First-principles data

LAK on r2SCAN geometries predicts that an O atom (bonded to 1 In, 1 Ga and 2 Zn at 1.84 to 2.52 Å) in amorphous InGaZnO4 (cooled at 270 K/ps) (defect-free, quenched sample 5) (remark: such values missed their lab check; a learned potential made the glass) has a C_Q (e²qQ/h) of ¹⁷O of -2.51 MHz.
LAK on r2SCAN geometries predicts that an O atom (bonded to 3 Ga; 3.15 Å from the defect) at an O vacancy holding two H (charge 0; as two H on metals; the missing O was bonded to 3 Ga; nearest metals Ga at 1.7 Å, Ga at 1.9 Å, Ga at 2.1 Å, Ga at 2.9 Å and Ga at 3.2 Å) in amorphous Ga2O3 (remark: such values missed their lab check; a learned potential made the glass) has a C_Q (e²qQ/h) of ¹⁷O of 5.96 MHz.
r²SCAN gives an O atom (bonded to 2 Ga and 2 Zn; 3.20 Å from the defect) at an O vacancy (charge +2; the missing O was bonded to 1 In, 1 Ga and 1 Zn; nearest metals Zn at 2.4 Å, In at 2.5 Å, Ga at 2.8 Å, Zn at 3.1 Å and Zn at 3.3 Å) in non-crystalline In–Ga–Zn oxide with [In]:[Ga]:[Zn] = 1:3:2 (remark: such values missed their lab check; a learned potential made the glass) a C_Q (e²qQ/h) of ¹⁷O of 2.07 MHz and an electric-field-gradient (EFG) asymmetry η of 0.54.
LAK on r2SCAN geometries gives an O atom (bonded to 2 In and 2 Zn; 2.70 Å from the defect) at an O vacancy (charge 0; the missing O was bonded to 3 In and 1 Zn; nearest metals In at 2.0 Å, In at 2.0 Å, In at 2.7 Å, Zn at 2.7 Å and Zn at 2.9 Å) in amorphous ternary oxide containing indium and zinc in a mole ratio of 1 to 3 (remark: such values missed their lab check; a learned potential made the glass; it may ionize in a larger cell) a C_Q (e²qQ/h) of ¹⁷O of -2.19 MHz.
HSE06 on r2SCAN geometries gives an O atom (bonded to 1 In and 2 Ga; 3.87 Å from the defect) at interstitial H (charge -1; as a hydroxyl; nearest metals In at 2.3 Å, In at 2.5 Å, Zn at 2.5 Å, In at 2.6 Å and In at 2.8 Å) in non-crystalline In–Ga–Zn oxide with [In]:[Ga]:[Zn] = 4:2:3 (remark: such values missed their lab check; a learned potential made the glass; metals trap two of the electrons, and in HSE06 such forms are almost never as stable as charge +1) a C_Q (e²qQ/h) of ¹⁷O of 5.53 MHz.
HSE06 on r2SCAN geometries predicts that an O atom (bonded to 1 Ga and 2 Zn; to 1 Ga and 3 Zn without the defect; 2.76 Å from the defect) at interstitial H (charge -1; as a hydroxyl; nearest metals Ga at 2.4 Å, Zn at 2.5 Å, Zn at 2.5 Å, Zn at 2.6 Å and Zn at 3.0 Å) in amorphous ternary oxide containing gallium and zinc in a mole ratio of 1 to 2 (remark: such values missed their lab check; a learned potential made the glass; it may ionize in a larger cell; metals trap two of the electrons, and in HSE06 such forms are almost never as stable as charge +1) has a C_Q (e²qQ/h) of ¹⁷O of 3.88 MHz.
LAK on r2SCAN geometries gives an O atom (bonded to 3 In and 1 Zn; 2.82 Å from the defect) at an O vacancy (charge +2; the missing O was bonded to 2 In and 2 Zn; nearest metals Zn at 2.1 Å, In at 2.3 Å, In at 2.5 Å, Zn at 3.0 Å and Zn at 3.1 Å) in amorphous In-Zn oxide (In:Zn = 1:1) (remark: such values missed their lab check; a learned potential made the glass) a C_Q (e²qQ/h) of ¹⁷O of 2.23 MHz.
HSE06 on r2SCAN geometries predicts that an O atom (bonded to 2 In and 1 Ga; 3.90 Å from the defect) at interstitial H (charge -1; as a hydroxyl; nearest metals Ga at 2.5 Å, Ga at 2.6 Å, In at 2.8 Å, Ga at 3.1 Å and Ga at 3.1 Å) in non-crystalline In–Ga–Zn oxide with [In]:[Ga]:[Zn] = 2:1:1 (remark: such values missed their lab check; a learned potential made the glass; it may ionize in a larger cell; metals trap two of the electrons, and in HSE06 such forms are almost never as stable as charge +1; includes a lasting rearrangement of the glass) has a C_Q (e²qQ/h) of ¹⁷O of 5.45 MHz.